Simulation summary

Formula; System; Functional; Remark; Q_Bader of Si (ground state) [e]; q_Bader(Si) with the core hole (hole charge included) [e]; ΔN_Bader of the adsorbate (core-hole state minus ground state, overestimates charge transfer)
amorphous Al2O3 with 7.2 F per nm²; Si atom (bonded to H and 3 N) of intact adsorbed SiH(NMe2)3, coverage 0.90 per nm²; r²SCAN on r²SCAN+rVV10 geometries; "one small patch, and a learned potential made the glass; the surface is metastable, as it has a lower form"; 2.95; 2.65; 0.08